Computed values

Calculations on ruthenium monosilicide (space group P6_3/mmc) (under 4.5 GPa) with PBEsol (remark: doubtful: it includes the strain energy of another functional's geometry) yield a H − H(P213) of 334.3 meV per atom.